Calculated properties

With r2SCAN+rVV10, we obtain for a single Ag atom on unsupported graphene with a 5-7-7-5 Stone-Wales defect (at the global minimum of the potential energy surface) (remark: the atom heals the defect) a perpendicular distance from the mid-plane of the sheet of 2.77 Å, a Bader charge of Ag of 0.01 e, a local magnetic moment on the Ag atom from Hirshfeld partitioning of 0.86 μ_B, a total spin moment of the cell of 1 μ_B and a distance of closest approach between Ag and C atoms of 2.76 Å.

Calculations on Re_Si in beta-silicon nitride (M_tot = 1 μ_B at q = -4, M_tot = 2 μ_B at q = -5, metastable state at q = -5) with HSE06 (remark: one charge is never the lowest (negative U); an unsure charge correction; one charge would lose its carrier to a band; such values missed their lab check) yield an emission bandwidth at 0 K for hole capture by a center of charge -5 of 0.46 eV.

With r2SCAN ΔSCF on HSE06 geometries, we obtain for an Al atom (bonded to 3 N at 1.85 Å; 2.1 Å from the defect's centre; 1.2 Å into the Al0.25Ga0.75N from the interface at the N face (000-1) of GaN) at an N vacancy (charge +1; 0.9 Å into the GaN from the interface at the N face (000-1) of GaN) in a stack of pseudomorphic Al0.25Ga0.75N on GaN(0001) (remark: atoms' shifts narrowly missed their lab check; one small model of the interface; the alloy is an ordered stand-in; the frozen core made Al's shifts 12% off in test molecules) an EB(Al 2p) − ⟨EB⟩(Al 2p inside defect-free Al0.25Ga0.75N) of 0.76 eV.

Calculations on the Sc-terminated ScSi(010) slab with Cu substituted at one Sc site 2.6 Å below the surface (axes c < a < b) with BEEF-vdW on rescaled rev-vdW-DF2 geometries (remark: the same calculation in rev-vdW-DF2 missed its lab check on pure metals; reference state: run without spin, though it may be magnetic) yield a segregation energy relative to the equivalent site 4.8 Å below the surface (negative if this site is favored) of -0.02 eV.

Calculations on the reaction MoH2(EtCp)2(g) + 14 HCOOH(g) → Mo(s) + 28 CO(g) + 24 H2(g) with optB88-vdW//rev-vdW-DF2 (remark: this method missed its lab check, putting depositions too far uphill) yield a ΔE_rxn (electronic) of 33.06 eV, a free energy of reaction, ΔGr, at 200 °C and a partial pressure of 1 bar for each gas of 2.47 eV, a free energy of reaction, ΔGr, at 300 °C and a partial pressure of 1 bar for each gas of -2.64 eV and a free energy of reaction, ΔGr, at 400 °C and a partial pressure of 1 bar for each gas of -7.79 eV.

Calculations on gaseous VCp2 (name: bis(cyclopentadienyl)vanadium) with binary-encounter-Bethe (BEB) theory on Hartree-Fock orbitals with an ωB97M-V threshold (remark: not checked against measurements; Hartree-Fock's electronic state may differ from DFT's) yield a Maxwellian-averaged ionization rate coefficient at an electron temperature of 2 eV of 1.9e-15 m³/s, a Maxwellian-averaged ionization rate coefficient at an electron temperature of 3 eV of 1e-14 m³/s, a Maxwellian-averaged ionization rate coefficient at an electron temperature of 5 eV of 4.7e-14 m³/s and a Maxwellian-averaged ionization rate coefficient at an electron temperature of 10 eV of 2e-13 m³/s.

Calculations on an O atom (of a hydroxyl; neighbours Zn at 2.11 Å (which has 5 O), In at 2.19 Å (6 O), In at 2.40 Å (6 O); H at 0.972 Å; 0.97 Å from the defect) at interstitial H (charge -1; as a hydroxyl; nearest metals Zn at 2.2 Å, Zn at 2.4 Å, In at 2.6 Å, In at 2.6 Å and In at 2.7 Å) in In-Zn-O in the amorphous phase (In:Zn at. ratio 1:1) with HSE06 on r2SCAN geometries (remark: such values missed their lab check; a learned potential made the glass; metals trap two of the electrons, and in HSE06 such forms are almost never as stable as charge +1; includes a lasting rearrangement of the glass) yield a ¹⁷O C_Q of -5.63 MHz and a ηQ of 0.32.

With r2SCAN, we obtain for Al2O3 in R-3c (corundum-type structure, in compression along [0001], other stresses relaxed) a lateral strain normal to both the load axis and [2-1-10] at 0.8% axial compression of 0.2 %, a lateral strain normal to both the load axis and [2-1-10] at 2% axial compression of 0.4 %, a lateral strain normal to both the load axis and [2-1-10] at 4% axial compression of 0.8 %, a lateral strain normal to both the load axis and [2-1-10] at 6% axial compression of 1.3 %, a lateral strain normal to both the load axis and [2-1-10] at 8% axial compression of 1.8 % and a lateral strain normal to both the load axis and [2-1-10] at 10% axial compression of 2.3 %.

Calculations on the reaction InCH3(g) → InCH3* (adsorption of a growth species) on clean Si(001)-2×1, with its top layer of Ge (2.36 nm² surface cell) with r2SCAN+rVV10 yield a shortest bond from the adsorbed In to the surface's Ge of 2.62 Å, a shortest bond from the adsorbed In to the surface's Si of 3.15 Å, a Hirshfeld charge of the adsorbed In atom of 0.38 e and a Hirshfeld charge of the adsorbed C atom of -0.23 e.

Calculations on Al-doped 3C-SiC (F-43m) with 3.7% of the C sites substituted (1.8×10²¹ cm⁻³) (periodic charge-neutral doping, pristine r2SCAN lattice constants, SOC not included) with r2SCAN (remark: not checked against measurements; one dopant per cell can't show mixed charge states) yield a number of free carriers per dopant atom in the host bands of 0.00.

With transition-state theory on r2SCAN+rVV10, we obtain for the etch step (*O)2SiF2 + CF4(g) → (*O)SiF3 + *OCF3 (CF4 breaking the Si-O back bond) on α-quartz SiO2(0001) with 9.7 geminal silanols per nm² (1.44 nm² cell) (remark: this method missed its lab check on barriers; a lower path may exist) a log10 of the reaction rate per free site in s⁻¹ from the gas phase at 1 Torr and 25 °C of -67.1, a log10 of the reaction rate per free site in s⁻¹ from the gas phase at 1 Torr and 250 °C of -37.9, a log10 of the reaction rate per free site in s⁻¹ from the gas phase at 1 Torr and 600 °C of -22.2, a log₁₀[k(25 °C)/s⁻¹] for reaction from the adsorbed complex of -60.2 and a log₁₀[k(250 °C)/s⁻¹] for reaction from the adsorbed complex of -29.9.

Calculations on an O atom (bonded to 1 In, 1 Ga and 2 Zn at 1.89 to 2.20 Å) in a-In–Ga–Zn–O with cation ratio In:Ga:Zn = 1:2:1 (quenched sample no. 1, free of defects) with HSE06 on r2SCAN geometries (remark: such values missed their lab check; a learned potential made the glass) yield a ¹⁷O C_Q of -2.81 MHz.

With HSE06-D3(BJ)//r2SCAN+rVV10, we obtain for the reaction La* + 3 F* + Hdmae(g) → La vacancy + LaF2(dmae)(g) + HF(g) (dmae = 2-dimethylaminoethoxide) at a top La atom (originally bonded to 9 F) on LaF3 (0001) (surface unit cell of 1.33 nm²) (remark: r2SCAN+rVV10 missed its lab check on which materials etch) a ΔE_overall per atom removed of 5.90 eV.

With PBEsol on r2SCAN+rVV10 geometries, we obtain for a free-standing (110) film of 12 cation layers cut from tetragonal (P42/nmc) HfO2 (indexed on a 3.6 × 3.6 × 5.2 Å cell, bare) (remark: not checked against measurements) a ΔE_bulk of the parent phase relative to the m-phase (P21/c) of 134.8 meV per cation.

With r2SCAN, we obtain for wurtzite GaN with Mg on 16.7% of the cation sites and Zr on 16.7% of the cation sites ((0001) film at -2% biaxial strain, one quasi-random Ga32Mg8Zr8N48 cell) (remark: not checked against measurements) a piezoelectrically stiffened longitudinal sound velocity along the c axis of 7.38 km s⁻¹.

Calculations on an O atom (bonded to 1 In, 1 Ga and 2 Zn; to 1 In, 1 Ga and 1 Zn without the defect; 2.59 Å from the defect) at an O vacancy holding two H (charge 0; as two H on metals; the missing O was bonded to 2 Ga and 1 Zn; nearest metals Ga at 1.9 Å, Zn at 2.1 Å, Ga at 2.5 Å, Ga at 3.1 Å and Zn at 3.4 Å) in amorphous InGaZnO4 with HSE06 on r2SCAN geometries (remark: such values missed their lab check; a learned potential made the glass) yield a ¹⁷O C_Q of 3.95 MHz.